Calculated properties

monoclinic F6SSr in C2 (on the lattice of BaSF6) was studied in PBEsol, where its average nearest-neighbor distance at the 10-coordinate Sr site equals 2.780 Å. Within HSE06, SrP3 in C2/m is found to have an average nearest-neighbor distance at the 10-coordinate Sr site of 3.286 Å.